Calculated properties

formula; space group; case; theory; remark; result; experiment
fluorinated (1̄11) facet of m-HfO₂ carrying 18.3 F per square nanometre; -; reaction Hf* + 4 F* + Sn(acac)2(g) → Hf vacancy + HfF3(acac)(g) + SnF(acac)(g) at a top Hf atom (originally bonded to already come out onto the surface, 6.3 Å from its site, and has 6 F), on a reconstructed surface, cell area 1.31 nm²; rev-vdW-DF2//r2SCAN+rVV10; "r2SCAN+rVV10 missed its lab check on which materials etch; the surface has many rebuilt forms, and lower ones may exist; the surface is metastable, as it has a lower form"; overall ΔE per removed atom 1.81 eV; -
isolated neutral K–Pt atom pair; -; lowest state found, E(AB) − E(A) − E(B); scalar-relativistic LDA; "not checked against measurements; lacks spin-orbit coupling, which matters here"; "interaction energy at a separation of 1 Å 141.2 eV; interaction energy at a separation of 1.1 Å 88.01 eV; interaction energy at a separation of 1.2 Å 54.82 eV; interaction energy at a separation of 1.3 Å 33.58 eV; interaction energy at a separation of 1.4 Å 19.89 eV; interaction energy at a separation of 1.5 Å 11.12 eV"; -
beta-SnLi; I4₁/amd, #141; relaxed using the r2SCAN functional; DFT-r2SCAN; -; "product of bulk resistivity and electron mean free path for current along a, with constant mean free path 19.9 ×10⁻¹⁶ Ω m²; ρ₀λ product along c (constant mean free path approximation) 19.6 ×10⁻¹⁶ Ω m²; resistivity × mean free path (constant MFP, based on direction-averaged conductivity) 19.8 ×10⁻¹⁶ Ω m²"; -
CH₃CH₂CH₂CH₃(ads) → CH₃CH₂CH₂CH₂(ads) + H(ads) on Al-terminated Al₃Ti(110); -; -; optB88-vdW//rev-vdW-DF2; the same calculation in rev-vdW-DF2 missed its lab check; "activation energy (E_a) relative to the adsorbed reactant state 1.70 eV; E_a,app (from the gas-phase reactant) 1.27 eV"; -
zinc-blende GeSi; F-43m; Sr on Si's site; r2SCAN with HSE06 band edges; "a charge may not be stable; not converged with the cell's size"; "(2−/1−) thermodynamic transition level above the valence band edge 0.90 eV; (2−/1−) thermodynamic transition level below the conduction band edge 0.19 eV"; -
pyridine adsorbed on Si(100)-(2×1), with one H on each dimer atom; -; undissociated, 0.85 molecules/nm²; r2SCAN+rVV10; -; "substrate deformation energy E_def,sub 0.01 eV; deformation energy of the adsorbate 0.01 eV; interaction energy of adsorbate and substrate frozen in their adsorbed geometries -0.32 eV; nonlocal correlation contribution to the adsorption energy (dispersion) -0.19 eV"; -
Be₂Ta₃; P4/mbm, #127; -; RPBE + Boltzmann transport; "the same calculation in r2SCAN missed its lab check; the phonons aren't converged; the mean free path is too short for Boltzmann transport to be reliable"; "a-axis phonon-limited resistivity at 373 K 51.4 μΩ cm; electron-phonon resistivity at 373 K along [001] 29.4 μΩ cm; orientationally averaged phonon-limited resistivity at 373 K 41.1 μΩ cm"; -
Al₂MgO₄ spinel; Fd3̄m, #227; point defect Cu(Al); DFT-HSE06; "less sure for a partly filled d or f shell; the host's gap may be too narrow; this method missed its lab check"; "(0/1+) thermodynamic transition level above the valence band edge 0.63 eV; (0/1+) thermodynamic transition level below the conduction band edge 6.55 eV; (1−/0) thermodynamic transition level above the valence band edge 2.90 eV; (1−/0) thermodynamic transition level below the conduction band edge 4.28 eV; (2−/1−) thermodynamic transition level above the valence band edge 5.51 eV; (2−/1−) thermodynamic transition level below the conduction band edge 1.67 eV"; -
single W atom adsorbed on monolayer WSe₂; -; -; rev-vdW-DF2; "the same calculation in r2SCAN+rVV10 missed its lab check on metal adatoms; the adatom is metastable, as it's lower once it enters or rearranges the surface"; adatom adsorption energy, E_ads = E(slab+atom) − E(slab) − E(atom) -1.332 eV; -
nitrogen substituting for oxygen in amorphous indium gallium oxide with In:Ga = 1:2; -; O site, first coordination shell in the undefected structure: 2 Ga (1.94, 1.97 Å) + 1 In (2.19 Å); DFT-HSE06; "a learned potential made the glass; not checked against measurements, and a related check on crystals missed; a single hole may be bound too weakly; one site in one model"; "(0/1+) thermodynamic transition level below the conduction band edge 1.18 eV; (1−/0) thermodynamic transition level below the conduction band edge 0.78 eV; (0/1+) thermodynamic transition level above the valence band edge 1.78 eV; (1−/0) thermodynamic transition level above the valence band edge 2.18 eV"; -
clean Pt(111); -; reaction Mo(NMe2)4 → Mo(NMe2)3* + NMe2* (Mo(NMe2)4 = tetrakis(dimethylamido)molybdenum), simulation cell cross-section 1.07 nm²; optB88-vdW//r2SCAN+rVV10; "r2SCAN+rVV10 missed its lab check on barriers; a higher saddle may lie on the way; crowded by its periodic images; its electronic state is in doubt; other bonds change too"; "activation barrier relative to the adsorbed state 0.59 eV; E_TS − E(separated reactants) -3.08 eV"; -
a-InGaZnO (In:Ga:Zn = 1:1:2) with one O atom replaced by Cl; -; O site, original bond lengths 1.88 Å (Ga) and 2.02, 2.07, 2.08 Å (Zn); DD-PBE0; "a learned potential made the glass; not checked against measurements; one site in one model; may include the glass's own relaxation"; (1−/1+) thermodynamic transition level below the conduction band edge -0.78 eV; -
gaseous NiHBr; -; -; PBE0-D3(BJ); -; "d(Ni-H), centre to ligand 1.509 Å; d(Ni-Br), centre to ligand 2.240 Å; intrinsic atomic orbital charge on the central Ni 1.00 e; q(Ni) of the central atom from Bader analysis 0.85 e"; -
monoclinic ZrO₂; -; cell setting with a < b < c; r2SCAN + Boltzmann transport (3- and 4-phonon and isotope scattering); "not checked against measurements; the host's anharmonic force constants fit less well than usual"; "κ_L along a at 300 K 10.6 W/(m K); lattice thermal conductivity along the b axis at 300 K 12.4 W/(m K); κ_lat normal to the ab plane at 300 K 9.39 W/(m K)"; thermal conductivity 7.1 W/(m K) (monoclinic, ceramic, 298 K, undoped)
gaseous GaF2I; -; name: difluoroiodogallium; ωB97M-V//ωB97X-D3(BJ); "not checked against measurements; probably a little low, as the bonds to iodine come out too short"; "vertical EA 0.65 eV; E(neutral) − E(anion) at the anion's equilibrium geometry 3.12 eV"; -
InAgLi₂; F4̄3m, #216; relaxed using the r2SCAN functional; DFT-r2SCAN; -; "G/A (ballistic) across (001) 0.775 ×10¹⁵ S/m²; G/A (ballistic) across (110) 0.752 ×10¹⁵ S/m²; G/A (ballistic) across (111) 0.776 ×10¹⁵ S/m²"; -
interstitial O near the interface of amorphous Al2O3 on amorphous InGaZnO4; -; 0.8 Å into the amorphous InGaZnO4 from interface 1, bonded to 1 O at charge +2, bonded to 1 Al + 1 Ga + 1 Zn at charge -2, Fermi level at the VBM of amorphous InGaZnO4, against O2 molecules; DFT-HSE06; "one site in one model; not checked against measurements"; "E^f (q = +2) -1.79 eV; E^f (q = +1) -0.66 eV; E^f (q = 0) 0.94 eV"; -
single Ta atom adsorbed at a close-packed step of W(110); -; -; transition-state theory on RPBE with r2SCAN+rVV10's prefactor; the same calculation in r2SCAN+rVV10 missed its lab check on barriers; "per-path rate constant for adatom hopping on the terrace at 25 °C 0.45 s⁻¹; per-path rate constant for adatom hopping on the terrace at 100 °C 150 s⁻¹; per-path rate constant for adatom hopping on the terrace at 250 °C 110000 s⁻¹; per-path rate constant for adatom hopping on the terrace at 400 °C 4.2e+06 s⁻¹"; -
amorphous InGaZnO_x (In/Ga/Zn molar ratio 3/2/1); -; "Zn atom (bonded to 4 O; 3.43 Å from the defect) at an O vacancy holding two H (charge +2; as one H on metal and a hydroxyl; the missing O was bonded to 2 In and 1 Zn; nearest metals In at 1.9 Å, Zn at 2.3 Å, In at 2.6 Å, Ga at 2.9 Å and Ga at 3.3 Å)"; DFT-r2SCAN; "such values missed their lab check; a learned potential made the glass"; "⁶⁷Zn quadrupole coupling constant (C_Q) 29.4 MHz; η_Q 0.60"; -
SiO₂ on the polar planes of GaN; -; "Ga dangling bond (backed by three N) with added H (charge +2; 1.1 Å into the amorphous SiO2 from the interface at the Ga face (0001) of GaN; nearest its centre are O at 1.9 Å, Ga at 2.3 Å and H at 2.3 Å) in a stack"; PBEsol on HSE06 geometries; "atoms' shifts narrowly missed their lab check; one small model of the interface; the passivant doesn't stay bonded at the defect; a bond of the stack has broken; the defect has rebonded away from its first site"; "defect-induced N 1s core-level binding-energy shift without final-state effects, for an individual atom 3.0 Å from the defect centre 1.22 eV; defect-induced N 1s core-level binding-energy shift without final-state effects, for an individual atom 3.2 Å from the defect centre 1.28 eV; defect-induced N 1s core-level binding-energy shift without final-state effects, for an individual atom 3.3 Å from the defect centre 1.31 eV; defect-induced Ga 2p core-level binding-energy shift without final-state effects, for an individual atom 3.5 Å from the defect centre 1.08 eV; defect-induced Ga 2p core-level binding-energy shift without final-state effects, for an individual atom 3.7 Å from the defect centre 0.85 eV; defect-induced O 1s core-level binding-energy shift without final-state effects, for an individual atom 3.7 Å from the defect centre 1.45 eV"; -
Cd; P6₃/mmc, #194; coherent twin interface on the (101̄1) plane, translated along the interface relative to the ideal geometry; DFT-r2SCAN; "the crystal is soft or unstable, so it depends on the cell's height; rough"; expansion normal to the fault plane 0.09 Å; -
reaction of [Zn(H₂O)₆]²⁺ with C₄H₄O₆²⁻ in water to give [Zn(C₄H₄O₆)(H₂O)₅] and H₂O; -; ligand, in any protonation state: L-tartrate; PBE0-D3(BJ)/SMD//B3LYP-D4 with no outer waters; "the same calculation in ωB97M-V/SMD missed its lab check; the method's mean absolute error on like measurements is 8.8 log units"; binding constant expressed as log10 K at 25 °C 8.8; -
homogeneous gas reaction in which NiCl₂ oxidatively adds H₂ to afford NiH₂Cl₂; -; -; PBE0-D3(BJ)//ωB97X-D3(BJ); "the same calculation in ωB97M-V missed its lab check on transition metals' reaction enthalpies; a species has a lower, rearranged form; a species is a high-lying quintet, not what would really form"; enthalpy of reaction at 298 K 366.6 kJ/mol; -
an isolated pair of neutral V and Au atoms; -; lowest electronic state found, relative to the separate atoms; scalar-relativistic MP2; not checked against measurements; "interaction energy at a separation of 0.35 Å 6748.8 eV; interaction energy at a separation of 0.4 Å 4602.9 eV; interaction energy at a separation of 0.45 Å 3232.7 eV; interaction energy at a separation of 0.5 Å 2337.4 eV; interaction energy at a separation of 0.6 Å 1290.9 eV; interaction energy at a separation of 0.7 Å 724.7 eV"; -